Calculated properties

At the LAK level, antifluorite sodium selenide shows a calculated minimum vertical gap between the valence and conduction bands of 2.96 eV. According to r2SCANh, corundum-type Mg4Ta2O9 has a high-frequency dielectric constant of 3.48.